| Compound | Symmetry | Case | Method | Remark | Defect formation enthalpy ΔHf [eV] |
|---|---|---|---|---|---|
| NbSiC₂ | No. 160 | neutral Si vacancy, 28-atom cell, from the pure elements | PBEsol | - | 3.9 |
| AlB₃P₂Sb₂ | No. 35 | neutral Al vacancy, 32-atom cell, from the pure elements | r2SCAN | - | 0.8 |
| Cd₂SeTe | No. 3 | neutral Se vacancy (site 2 of 2), 24-atom cell, from the pure elements | SevenNet-l3i5 (machine-learned potential) | - | 2.7 |
| Hg₂PBr | No. 160 | neutral Br vacancy, 28-atom cell, from the pure elements | PET-OMat-S (machine-learned potential) | - | 2.0 |
| Al₄P₃As | No. 38 | neutral P vacancy (site 1 of 2), 32-atom cell, from the pure elements | r2SCAN | - | 4.6 |
| TaTiSi₄ | No. 38 | neutral Si vacancy (site 3 of 4), 30-atom cell, from the pure elements | r2SCAN | - | 0.2 |
| MoW₃Si₈ | No. 47 | neutral W vacancy (site 2 of 2), 24-atom cell, from the pure elements | PBE | - | 3.1 |
| GaAl₃N₄ | No. 221 | neutral native N interstitial, 32-atom cell, from the pure elements | PBE | doubtful: it includes the strain energy of another functional's geometry | 5.5 |
| MoWGe₂Si₂ | No. 38 | neutral Si vacancy (next to 3 Ge, 3 Mo, 2 Si and 2 W), 36-atom cell, from the pure elements | r2SCAN | - | 2.4 |
| WTi | No. 11 | neutral N in an interstitial position, 32-atom cell, Ti-rich | PET-OMAD-S (machine-learned potential) | - | -2.9 |
| Hf2ZrSnO8 | Pmmm | neutral O vacancy (next to 2 Hf and 1 Zr), 24-atom cell, from the pure elements | PBEsol | - | 7.0 |
| lithium chloride | No. 71 | neutral Cl vacancy, under -2% of biaxial strain in the (110) plane, 32-atom cell, Li-rich | PBEsol | - | 0.8 |
| Si₂GeN₄ | No. 1 | neutral N vacancy (site 8 of 16), 28-atom cell, from the pure elements | LAK | doubtful: it includes the strain energy of another functional's geometry | 4.6 |
| chalcopyrite AlGaP₂ | - | neutral Ga-on-Al antisite, 32-atom cell, from the pure elements | PBEsol | - | 0.3 |
| CdHgTe2 | P3m1 | neutral Hg-on-Cd antisite, 36-atom cell, from the pure elements | PBE | - | 0.6 |
| NbP | I41md | neutral Nb vacancy, 36-atom cell, Nb-rich | PET-OMat-S (machine-learned potential) | - | 3.7 |
| TiSnS3Se | P3m1 | neutral Se-on-Sn antisite, 24-atom cell, from the pure elements | rev-vdW-DF2 | doubtful: it includes the strain energy of another functional's geometry | 1.5 |
| TiZrHf₂O₈ | No. 6 | neutral Ti-on-Hf antisite (site 2 of 2), 24-atom cell, from the pure elements | MACE-MPA-0 (machine-learned potential) | - | 1.7 |
| Co₆TiMgC₂ | No. 123 | neutral Ti-on-Mg antisite, 40-atom cell, from the pure elements | PBEsol | - | -0.8 |
| Zr₂InScN₄ | No. 160 | neutral Zr vacancy (site 2 of 2), 32-atom cell, from the pure elements | SevenNet-l3i5 (machine-learned potential) | - | 3.2 |
| Ge₄SSe₂Te | No. 6 | neutral Ge vacancy (next to 2 Se and 1 Te), 32-atom cell, from the pure elements | rSCAN | doubtful: it includes the strain energy of another functional's geometry | 1.0 |
| Mo₂W₂SSe₇ | No. 6 | neutral Se vacancy (site 4 of 7), 24-atom cell, from the pure elements | LDA | doubtful: it includes the strain energy of another functional's geometry | 3.3 |
| SrCa₃ | No. 221 | neutral C in an interstitial position, 32-atom cell, Sr-rich | r2SCAN | - | 0.4 |
| Ti₃NbSi₄ | No. 47 | neutral Ti vacancy (next to 8 Si and 4 Ti), 32-atom cell, from the pure elements | PET-OMAD-S (machine-learned potential) | - | 1.8 |